DFT results

Formula & System & Method & Remark & Result \\
\hline
decomposition of surface-bound RuCl₄ to surface-bound RuCl₃ and Cl on Al-terminated RuAl(100) bearing an Cl precoverage of 5.6 per nm² & 1.07 nm² cell & harmonic transition-state theory on r2SCAN+rVV10//rev-vdW-DF2 & the same calculation in rev-vdW-DF2 missed its lab check on clean surfaces' barriers; the barrier may be too high, as the path starts above the reactants' lowest state; the layer rearranges into a higher form than its reference, and a lower one may exist; the search may have missed a lower arrangement of the layer; may be too fast, as any rise to the separated fragments isn't counted; may be bound too weakly, as this method favours another spin & log10 k_fwd (s⁻¹) at 200 °C 2.8; log10 k_fwd (s⁻¹) at 300 °C 4.7; log10 k_fwd (s⁻¹) at 400 °C 6.0; log10 of the unblocked reaction probability per gas-surface encounter at 300 °C (no blocking by the layer) 0.0 \\
Si₂H₆(a) → SiH₃SiH₂(a) + H(a) on Si-terminated NbSi₂(101̄2) predosed to a coverage of 9.1 Cl atoms/nm² & 1.53 nm² cell & harmonic transition-state theory on optB88-vdW//rev-vdW-DF2 & the same calculation in rev-vdW-DF2 missed its lab check on clean surfaces' barriers; the surface itself rearranges; the layer rearranges into a lower form than its reference; an adsorbed state may be short-lived; it may split as it lands; the layer has a lower arrangement that the search missed; counts from the reactant's rearranged layer; the top may be too high, as its layer is in a higher form than the reactant's; the search may have missed a lower arrangement of the layer; may include a further rebuilding of the surface; the barrier may be far too high, as the top wasn't joined to the reactant; getting through the layer probably has a higher barrier; no saddle, as the path falls straight to the products & log10 k_fwd (s⁻¹) at 200 °C -1.6; log10 k_fwd (s⁻¹) at 300 °C 0.5; log10 k_fwd (s⁻¹) at 400 °C 1.9 \\
CH₂OH* → HCHO* + H* step on Al-terminated D0₂₃-ZrAl₃(110) & - & harmonic transition-state theory on rev-vdW-DF2 & this method missed its lab check on barriers & log10 k_fwd (s⁻¹) at 200 °C 5.7; log10 k_fwd (s⁻¹) at 300 °C 6.9; log10 k_fwd (s⁻¹) at 400 °C 7.8; log10 of the reverse rate constant in s⁻¹ at 300 °C, per site at unit coverages 2.5 \\
HCOOH* decomposition to CHOH* and O* on the (111) face of rhodium carrying 1.3 acetylacetonate groups per square nanometer & 1.57 nm² cell, acac: acetylacetonate & harmonic transition-state theory on r2SCAN+rVV10//rev-vdW-DF2 & the same calculation in rev-vdW-DF2 missed its lab check on clean surfaces' barriers; the barrier may be too high, as the path starts above the reactants' lowest state; the slab's lower magnetic state isn't used & log10 k_fwd (s⁻¹) at 200 °C 0.8; log10 k_fwd (s⁻¹) at 300 °C 2.8; log10 k_fwd (s⁻¹) at 400 °C 4.2; log10 of the reverse rate constant in s⁻¹ at 300 °C, per site at unit coverages 2.8 \\
dissociation of adsorbed AlHF into AlF* and H* on Al-terminated Ni₂Al₃(101̄1) & - & harmonic transition-state theory on r2SCAN+rVV10//rev-vdW-DF2 & the same calculation in rev-vdW-DF2 missed its lab check on barriers & log10 k_fwd (s⁻¹) at 200 °C 8.7; log10 k_fwd (s⁻¹) at 300 °C 9.5; log10 k_fwd (s⁻¹) at 400 °C 10.0; log10 of the reverse rate constant in s⁻¹ at 300 °C, per site at unit coverages 7.8 \\
WO₂Cl₂* dissociation into WOCl₂* and O* on the Si-terminated (112) surface of tetragonal WSi₂ with 5.6 preadsorbed I atoms per nm² & 1.24 nm² cell & harmonic transition-state theory on rev-vdW-DF2 & this method missed its lab check on clean surfaces' barriers; the surface itself rearranges; the layer rearranges into a lower form than its reference; an adsorbed state may be short-lived; counts from the reactant's rearranged layer; the top may be too high, as its layer is in a higher form than the reactant's; may include a further rebuilding of the surface; may be too fast, as any rise to the separated fragments isn't counted & log10 k_fwd (s⁻¹) at 200 °C 5.4; log10 k_fwd (s⁻¹) at 300 °C 6.7; log10 k_fwd (s⁻¹) at 400 °C 7.7 \\
the reaction Ti(N(CH3)2)3(Cp)* → Ti(cyclo[CCHCHCHCH])(N(CH3)2)3* + H* on Si-terminated C54-TiSi2(111) precovered with 13.2 H per nm² & 1.82 nm² cell & harmonic transition-state theory on r2SCAN+rVV10//rev-vdW-DF2 & the same calculation in rev-vdW-DF2 missed its lab check on clean surfaces' barriers; the surface itself rearranges; the layer rearranges into a lower form than its reference; the layer has a lower arrangement that the search missed; counts from the reactant's rearranged layer; the top may be too high, as its layer is in a higher form than the reactant's; the search may have missed a lower arrangement of the layer; may include a further rebuilding of the surface; may be too fast, as any rise to the separated fragments isn't counted & log10 k_fwd (s⁻¹) at 200 °C -0.8; log10 k_fwd (s⁻¹) at 300 °C 1.1; log10 k_fwd (s⁻¹) at 400 °C 2.3 \\
loss of one O atom from adsorbed HCOOH to the Ru(0001) surface, leaving CHOH* and O*, at a PF₃ precoverage of 2.9 per nm² & 1.02 nm² cell & harmonic transition-state theory on RPBE//rev-vdW-DF2 & - & log10 k_fwd (s⁻¹) at 200 °C 0.7; log10 k_fwd (s⁻¹) at 300 °C 2.7; log10 k_fwd (s⁻¹) at 400 °C 4.1 \\